monoclinic Ca3Fe2Ni4 (C2/m); r2SCAN meta-GGA; maximum spin moment within an atomic sphere 2.93 μB